Simulation summary

Task: estimate the DFT (PBEsol) result for the band of the symmetric Mo-O stretch of O bonded to Mo (one mode per cell) at the reacting site after the step N-H* + MoO2Cl2 → N-MoO2Cl* + HCl on (111) surface of TiN with every site of the next N layer taken by NH (cell covering 0.9 square nanometres) (remark: such values missed their lab check in r2SCAN+rVV10; an idealized termination; the product may have lower forms).
Answer: harmonic wavenumber 943 1/cm

Q: What does r2SCAN+rVV10 give for a short-circuited Mo(110)/wurtzite Al$_{0.67}$Sc$_{0.33}$N(0001)/Mo(110) capacitor (8 cation planes thick, ordered alloy with zigzag chains of the rarer cation, bcc Mo strained to fit the film, single domain, with 1/3 F added for each outermost cation at its top interface, at the bottom electrode) (remark: this method missed its lab check; an interface reacted; includes any change in the interface's bonding)?
A: The electron barrier with polarization pointing away from the electrode minus that with it pointing toward the electrode is -0.38 eV and the λ$_{eff}$ is -0.015 Å.